First-principles data

1. Ir(111) at 300 °C with a lattice strain of −2%: RPBE harmonic vibrations C-O stretch freq. (CO, top site) 2050 cm⁻¹